First-principles data

According to ωB97M-V//ωB97X-D3(BJ), the gas-phase dissociation C4F10⁺ → n-C4F9 + F⁺ (parent molecule: decafluorobutane) (remark: not checked against measurements) has a D(0 K) of 10.72 eV.

According to ωB97M-V//ωB97X-D3(BJ), the gas-phase dissociation In(SiMe3)Cl2⁺ → In(SiMe3)Cl⁺ (rearranged) + Cl (remark: not checked against measurements) has a D(0 K) of 0.22 eV.

At the ωB97M-V//ωB97X-D3(BJ) level, gas-phase bond cleavage in ZnHI⁻ yielding ZnH + I⁻ (remark: not checked against measurements) shows a D(0 K) of 0.92 eV.

At the ωB97M-V//ωB97X-D3(BJ) level, the gas-phase dissociation MoCl5(SMe)⁻ → MoCl5 + SMe⁻ (remark: not checked against measurements) shows a D(0 K) of 3.43 eV.